Calculated properties

Compound; System; Method; Remark; Infrared intensity per cell for polarization perpendicular to the surface [km/mol]
α-cristobalite SiO2(101) with a single-silanol density of 4.9 nm⁻²; "band of the torsion of OH bonded to Si (mixed with the Hf-C stretch of CH3 bonded to Hf; one mode per cell) at the reacting site after the step O-H* + Hf(MeCp)2Me(OMe) → O-Hf(MeCp)2Me* + MeOH, 1.6 nm² surface cell"; rev-vdW-DF2; "not checked against measurements; the product may have lower forms"; 0.6